Calculated properties

Calculations on defect chalcopyrite HgGa2Se4 [I-4] with OFR2 yield an atomic volume of 25.4 A^3/atom.
With r²SCAN+D4, we obtain for EuB6 [Pm-3m] a formation energy from the elements of -0.56 eV atom⁻¹.